According to HSE06 hybrid DFT, LaNiBi2 (space group P4/nmm) (on the lattice of LaPdBi2) has a theoretical energy band gap of 0.00 eV.

At the DFT-LDA level, La3YIn4O12 (space group Pm) shows a theoretical energy band gap of 2.67 eV.

According to r2SCAN meta-GGA, Al1 In1 O3 (space group Pm-3m) (at the lattice parameters of LaAlO<sub>3</sub>) has a theoretical energy band gap of 0.00 eV.

According to r2SCAN meta-GGA, Lu1 O6 Sb1 Sr2 (space group C2/m) (at the lattice parameters of Sr<sub>2</sub>LuBiO<sub>6</sub>) has a theoretical energy band gap of 3.90 eV.

According to HSE06 hybrid DFT, Ta1 W3 (space group P4/mmm) has a theoretical energy band gap of 0.00 eV.

According to HSE06 hybrid DFT, Ca1 Mn1 Se2 (space group R-3m) (remark: not the ground state) has a theoretical energy band gap of 2.04 eV.

At the HSE06 hybrid DFT level, CaLa2Cu (space group P4mm) shows a theoretical energy band gap of 0.00 eV.

According to HSE06 hybrid DFT, PbMgSnS3 (space group P3m1) (on the lattice of PbCdSnS3) has a theoretical energy band gap of 0.76 eV.